a layer of atomic F on the Rh(111) surface, 10.6 F atoms/nm²
functional: RPBE on rescaled rev-vdW-DF2 geometries
remark: the same calculation in rev-vdW-DF2 missed its lab check on pure metals
mean adsorption energy per F atom (F taken from gaseous HF minus ½ H2, negative if exothermic): 0.58 eV